First-principles data

Formula	System	Method	Remark	Activation energy of non-dissociative desorption at 250 °C (Arrhenius) [eV]	log10 of the molecular desorption rate constant in s⁻¹ at 150 °C	log10 of the molecular desorption rate constant in s⁻¹ at 250 °C	log10 of the molecular desorption rate constant in s⁻¹ at 350 °C
OH-terminated amorphous SiO₂ (4.1 OH nm⁻²)	bis(ethylcyclopentadienyl)ruthenium adsorbed on a full inhibitor layer of trimethoxy(propyl)silane (bound by Si(nPr)(OMe)3 + H* → SiC5H13O2* + CH4O; 2.8 per nm²), less one molecule per cell,, 1.45 nm² supercell	transition-state theory on ωB97M-V//r²SCAN+rVV10	not checked against measurements; one patch of a glass that a learned potential made; the slab has a lower form; with estimated vibrations	0.82	8.5	10.4	11.6